Q: What does DFT-r2SCAN give for a Zn atom (bonded to 5 O; 3.31 Å from the defect) at an O vacancy (charge +2; the missing O was bonded to 1 In, 1 Ga and 1 Zn; nearest metals Zn at 2.0 Å, Ga at 2.3 Å, In at 2.5 Å, Ga at 3.1 Å and Ga at 3.3 Å) in InGaZnO$_4$ (amorphous) (remark: not checked against measurements; a learned potential made the glass; without the cell's charged background, about 0.2 eV higher per unit of positive charge; with the core hole its sign may differ)?
A: The Zn 1s XPS binding energy shift (initial-state approximation) referenced to the mean of all Zn sites in the defect-free film is 0.17 eV and the defect-induced initial-state shift in the Zn 1s binding energy of the same atom is 0.13 eV.